First-principles data

solid-to-gas transition 2 VF₅ → V₂F₁₀, chain structure, space group Pnma, 8 formula units per primitive cell | rev-vdW-DF2 (remark: this method missed its lab check on differences between like compounds; probably too high, as the crystal has no thermal expansion or disorder) | molar sublimation entropy Δ_subS_m(298 K, 1 bar): 197 J/(mol K)